We ran RPBE on an ordinary near-interface As–As bond in Al2O3/In0.5Ga0.5As(001) (As-terminated substrate) (1.2 Å into the In0.5Ga0.5As from interface 1, the upper As-terminated (001) face of In0.5Ga0.5As against Al2O3, total charge 0, reaction: among the atoms of As-As + H2O, a step that breaks As-Al and O-H and forms As-H) (remark: one path at one site in one model; a more direct path may be much lower; not checked against measurements) and found that its energy of the transition state relative to the neutral site alone and H2O in the gas is 1.02 eV.
We ran HISS on regular Zr–O bond near the interface between amorphous SiO2 and amorphous ZrO2 on top of it (2.1 Å into the amorphous ZrO2 from interface 1, total charge 0, reaction: Zr-O + H2O → Zr-OH + H-O) (remark: one path at one site in one model; the bonds that change differ from those named; an end point may not be fully relaxed; may include a change elsewhere in the stack; more than one step, with one saddle converged; not checked against measurements) and found that its energy of the transition state relative to the neutral site alone and H2O in the gas is 1.70 eV.
We ran RPBE on near-interface V_O for SiO2 on the polar c-plane faces of 4H-SiC (0.9 Å into the amorphous SiO2 from interface 1, the Si face, (0001), of 4H-SiC against SiO2, total charge 0, reaction: Si-Si + H2O → Si-OH + H-Si) (remark: one path at one site in one model; the bonds that change differ from those named; an end point may not be fully relaxed; more than one step, with one saddle converged; not checked against measurements) and found that its energy of the transition state relative to the neutral site alone and H2O in the gas is 2.69 eV.
We ran HISS on an O vacancy near the interface of amorphous SiO2 on single-layer MoS2 (2.5 Å into the amorphous SiO2 from interface 1, total charge 0, reaction: Si-Si + H2O → Si-OH + H-Si) (remark: one path at one site in one model; not checked against measurements) and found that its energy of the transition state relative to the neutral site alone and H2O in the gas is 0.85 eV and its energy of the final state relative to the neutral site alone and H2O in the gas is -2.72 eV.
We ran r2SCAN+rVV10 on regular Si–O bond near the interface between amorphous SiO2 and amorphous La2O3 on top of it (2.7 Å into the amorphous SiO2 from interface 1, total charge 0, reaction: Si-O + H2O → Si-OH + H-O) (remark: one path at one site in one model; more than one step, with one saddle converged; not checked against measurements) and found that its energy of the transition state relative to the neutral site alone and H2O in the gas is 0.50 eV.
We ran HISS on a regular Si-Si bond near the interface of Si4O5N2 on Si(001) (0.1 Å into the amorphous Si4O5N2 from interface 2, total charge 0, reaction: among the atoms of Si-Si + H2O, a step that breaks Si-Si and O-H and forms Si-H, Si-O and Si-H) (remark: one path at one site in one model; a more direct path may be much lower; not checked against measurements) and found that its energy of the transition state relative to the neutral site alone and H2O in the gas is 2.68 eV.
We ran r2SCAN+rVV10 on a regular Hf-O bond near the interface of amorphous HfO2 on amorphous InGa3Zn2O8 (3.0 Å into the amorphous HfO2 from interface 1, total charge 0, reaction: Hf-O + H2O → Hf-OH + H-O) (remark: one path at one site in one model; a route with other bond changes is lower; may include a change elsewhere in the stack; not checked against measurements) and found that its energy of the transition state relative to the neutral site alone and H2O in the gas is 0.90 eV.
We ran r2SCAN+rVV10 on regular Zn–O bond near the interface between amorphous InGaZn4O7 and amorphous HfO2 on top of it (0.2 Å into the amorphous HfO2 from interface 1, total charge 0, reaction: among the atoms of Zn-O + H2O, a step that breaks O-Hf and O-H and forms Ga-O, Zn-O, Zn-O, O-Hf and O-H) (remark: one path at one site in one model; a more direct path may be much lower; not checked against measurements) and found that its energy of the transition state relative to the neutral site alone and H2O in the gas is 0.16 eV.